{"formula": "Si(111), with one H on each top Si atom", "case": "surface Si atom (bonded to H and 2 Si, and to O of the adsorbate; 0.2 Å above the adsorbate-free surface's top heavy atom) beside reacted N2O (split into N2 (with no bond to the surface) and O (on Si)), coverage 0.87 per nm²", "xc": "r²SCAN+rVV10", "remark": "other products may be lower", "bond length Si-H [Å]": 1.49, "bond length Si-Si [Å]": 2.32, "bond length Si-O (to the adsorbate) [Å]": 1.63}